DFT-PBEsol run on Zr4IrGa (space group I422), neutral Ir vacancy, 24-atom cell, from the pure elements finished: formation energy E_f = 2.73 eV
r2SCAN+D3(BJ) run on MoRb₂O₂S₂ (space group C2/c), niobium-on-molybdenum substitution, 1 of 4 replaced finished: substitution energy = -0.16 eV
DFT-r2SCAN run on GaRhSr₂ (space group R3m), lithium-on-gallium substitution, 1 of 7 replaced finished: unit cell dimension a = 4.321 Å, c = 24.49 Å, ⟨dNN⟩ (dopant site, 3-fold coordination) = 2.619 Å, ΔV_atom/V_atom = -0.105 %
DFT (LDA) run on CaYTeSe (space group R3m), (11-20) surface, 8.4 Å film finished: mean density of states in a window of roughly ±0.2 eV centred on EF = 0.635 states/eV per atom
DFT-PBEsol run on CuSrO₂ (space group Cmcm), scandium-on-strontium substitution, 1 of 8 replaced finished: mean density of states in a window of roughly ±0.4 eV centred on EF = 0.220 states/eV per atom
TM run on WNbS₂Te₂ (space group Cm), atomically thin sheet, 1L nanosheet finished: mean density of states in a window of roughly ±0.2 eV centred on EF = 0.627 states/eV per atom
DFT-PBEsol run on ZrTiGe2O8 (space group Cmm2), (010) surface, 9.8 Å film finished: EA = 5.85 eV
DFT-HSE06 run on (100)-oriented CoRhCaP₂ surface (space group I4̄m2), film thickness 3.9 Å finished: calculated energy band gap = 0.00 eV